Calculated properties

r2SCAN meta-GGA predicts that copper incorporated on the nickel sublattice in rhombohedral MnNiO6Ti2 (space group R3) (1 in 4) has a substitution energy of 1.30 eV.

PW91 gives the trigonal SbTe (10-10) surface (space group P-3m1) (12.4 Å film) (remark: doubtful: it includes the strain energy of another functional's geometry) a surface energy of 0.45 J/m².

r2SCAN meta-GGA predicts that N substituting for O (3-fold site) in HfZr2TiO8 (space group P-42m) (12.5% N) has a net spin moment of the cell of 1 μB and a largest spin moment on one atom of 0.561 μB.

PBE0@PBE predicts that 6H-SiC (space group P63mc) has a computed widest gap near the Fermi level of 3.562 eV and a computed gap between filled and empty levels of 3.562 eV. Measurements on SiC (P63mc) find a band gap of 3.02 eV (6H).